Computed values

[DFT-r2SCAN] MnGeOS (P4/nmm): V_zz at the S nucleus = 2.04 ×10²¹ V/m², EFG asymmetry (S) = 0.00, S quadrupolar coupling magnitude = 3.42 MHz, max. NQR freq. (S) = 1.71 MHz